Simulation summary

PBEsol run on Lu3IrCo2 (P-3m1) finished: density of states N(E) averaged over approximately EF ± 0.4 eV = 0.534 states/eV per atom, spin polarization around the Fermi energy = -0.38 %, highest spin moment of any atom = 0.545 μ_B
r²SCAN run on Cd8S5SeTe2 (P2/m) finished: density of states N(E) averaged over approximately EF ± 0.4 eV = 0.142 states/eV per atom
N12 run on Ni10SnSiSe4 (Cmmm), uniaxially strained by -0.8% along [001] finished: density of states N(E) averaged over approximately EF ± 0.4 eV = 0.593 states/eV per atom
HSE06 run on Mg2AgAu3Cu10 (Cm) (remark: doubtful: this method may have relaxed the cell to another structure than the given one) finished: density of states N(E) averaged over approximately EF ± 0.4 eV = 0.243 states/eV per atom
vdW-DF3-opt1 run on yttrium sesquicarbide (I-43d) finished: density of states N(E) averaged over approximately EF ± 0.4 eV = 0.356 states/eV per atom
r²SCAN run on CaLaY2Te4 (P2/m) finished: density of states N(E) averaged over approximately EF ± 0.4 eV = 0.526 states/eV per atom
r²SCAN run on W3MoN4 (Fdd2) finished: density of states N(E) averaged over approximately EF ± 0.4 eV = 0.518 states/eV per atom, total-energy difference E − E(ordered Imm2) = 1.427 meV atom⁻¹
HSE06 run on Fe2Ni9Pb (P4/mmm) finished: density of states N(E) averaged over approximately EF ± 0.4 eV = 0.263 states/eV per atom, spin polarization around the Fermi energy = -1.55 %, highest spin moment of any atom = 3.526 μ_B
PBEsol run on Hf2Fe2Ir2InGa (P-4m2) finished: density of states N(E) averaged over approximately EF ± 0.4 eV = 0.394 states/eV per atom
HSE06 run on SrCa3Hf4Sb8 (R-3m), at 6 GPa finished: density of states N(E) averaged over approximately EF ± 0.4 eV = 0.165 states/eV per atom
MGGAC run on Ni2SnBi (P3m1) finished: density of states N(E) averaged over approximately EF ± 0.4 eV = 0.505 states/eV per atom
r2SCAN+rVV10 run on WCr2PtC (P4/mmm), +1% biaxial strain parallel to (001) finished: density of states N(E) averaged over approximately EF ± 0.4 eV = 0.680 states/eV per atom, highest spin moment of any atom = 1.921 μ_B, energy difference ΔE with respect to the unstrained lattice = 4.131 meV atom⁻¹, average in-plane stress (tensile positive) = 5.043 GPa
PBEsol run on RuFeCoGa (P-42m) finished: density of states N(E) averaged over approximately EF ± 0.4 eV = 0.695 states/eV per atom, spin polarization around the Fermi energy = 21.63 %, polycrystalline shear modulus in the Voigt-Reuss-Hill approximation = 97.88 GPa, VRH-averaged elastic modulus E = 256.6 GPa, Γ-point frequency of the computational cell's topmost phonon branch = 303.4 cm^-1, highest spin moment of any atom = 2.776 μ_B
PBEsol run on ZrPd6Ga (Amm2) finished: density of states N(E) averaged over approximately EF ± 0.4 eV = 0.491 states/eV per atom
HSE06 run on PbTa5Ge6 (Cmmm) finished: density of states N(E) averaged over approximately EF ± 0.4 eV = 0.396 states/eV per atom
LAK run on Ni3AgIn4 (Im-3m) (remark: doubtful) finished: density of states N(E) averaged over approximately EF ± 0.4 eV = 0.425 states/eV per atom
PBEsol run on Ir3RuS8 (R-3) finished: density of states N(E) averaged over approximately EF ± 0.4 eV = 0.611 states/eV per atom
r²SCAN run on Ti4Rh4As3P (Pm) finished: density of states N(E) averaged over approximately EF ± 0.4 eV = 0.384 states/eV per atom
LDA run on ZrMn6GaPb5 (P-6m2) (remark: not the ground state) finished: density of states N(E) averaged over approximately EF ± 0.4 eV = 0.627 states/eV per atom, spin polarization around the Fermi energy = -10.64 %, highest spin moment of any atom = 2.546 μ_B
r²SCAN run on Sc8Pt4Cu2ZnCd (P2/m), -2.4% biaxial strain in the (001) plane finished: density of states N(E) averaged over approximately EF ± 0.4 eV = 0.575 states/eV per atom, energy difference ΔE with respect to the unstrained lattice = 12.62 meV atom⁻¹, average in-plane stress (tensile positive) = -4.716 GPa
PBEsol run on Ag2Sb2MnSe6 (C2/c) finished: density of states N(E) averaged over approximately EF ± 0.4 eV = 0.309 states/eV per atom, spin polarization around the Fermi energy = 37.68 %, highest spin moment of any atom = 3.260 μ_B, total-energy difference E − E(ordered C2/m) = -0.387 meV atom⁻¹
PBEsol run on NbIrGe (P-42m) finished: density of states N(E) averaged over approximately EF ± 0.4 eV = 0.320 states/eV per atom, polycrystalline shear modulus in the Voigt-Reuss-Hill approximation = 65.84 GPa, VRH-averaged elastic modulus E = 177.1 GPa, elastic stiffness c11 = 268.9 GPa, elastic stiffness c12 = 155.9 GPa, elastic stiffness c13 = 147.8 GPa
rev-vdW-DF2 run on Hf2Zr2S5Te3 (Pm), uniaxial strain ∥ [001]: -3.6%, transverse dimensions constant finished: density of states N(E) averaged over approximately EF ± 0.4 eV = 0.205 states/eV per atom, energy difference ΔE with respect to the unstrained lattice = 12.09 meV atom⁻¹, uniaxial stress σ (positive in tension) = -4.158 GPa
r2SCAN+SOC run on tantalum monoxide (I-4m2), in the VO lattice finished: density of states N(E) averaged over approximately EF ± 0.4 eV = 0.792 states/eV per atom
r²SCAN run on LuCrO4 (C2/c), in the LuMoO4 lattice finished: density of states N(E) averaged over approximately EF ± 0.4 eV = 0.230 states/eV per atom, spin polarization around the Fermi energy = 99.97 %, highest spin moment of any atom = 1.032 μ_B
rMS-RPBEl run on UVC2 (Pnma), uniaxially strained by +0.75% along [001] finished: density of states N(E) averaged over approximately EF ± 0.4 eV = 0.965 states/eV per atom
LDA run on Si2CGe (Cm), +1.5% equibiaxial strain in (001), other strain components zero finished: density of states N(E) averaged over approximately EF ± 0.4 eV = 0.097 states/eV per atom
r²SCAN run on YCoAl4 (Cmcm) finished: density of states N(E) averaged over approximately EF ± 0.4 eV = 0.357 states/eV per atom
optB88-vdW run on Au2Cu (Fmmm), I4mm order finished: density of states N(E) averaged over approximately EF ± 0.4 eV = 0.276 states/eV per atom
optB88-vdW run on Hf2ZrNbS8 (P3m1), uniaxially strained by -0.8% along [1-100] finished: density of states N(E) averaged over approximately EF ± 0.4 eV = 0.235 states/eV per atom
HSE06+D3(BJ) run on C2H4Sb4 (P21/c), +2% equibiaxial strain in (010), other strain components zero finished: density of states N(E) averaged over approximately EF ± 0.4 eV = 0.119 states/eV per atom
LDA run on Zr4Co7Ge6 (Im-3m) finished: density of states N(E) averaged over approximately EF ± 0.4 eV = 0.570 states/eV per atom